DFT results

- InGa3P3Sb (space group R3m): GFN1-xTB (tight binding) mean atomic volume 24.4 Å3/atom